Calculations on the (211) surface of La8Ge5Te (I-4) with r2SCAN yield a surface energy σ of 0.9 J/m².